Calculations on monoclinic TaNbWVO8 (Pm) with DFT-r2SCAN (remark: doubtful: it includes the strain energy of another functional's geometry) yield an energy of mixing from Nb2WVO8 and Ta2WVO8 in the P2/m structure of -1.776 meV/atom.